Simulation summary

Crystal & Symmetry & Method & Remark & Alloy formation enthalpy from the R3m parent compounds Co₂Ni₂Cu₃ and Co₂Ni₂Ru₃ [meV/atom] \\
\hline
RuCu₅Ni₄Co₄ & Pm & r²SCAN & doubtful & 26.70 \\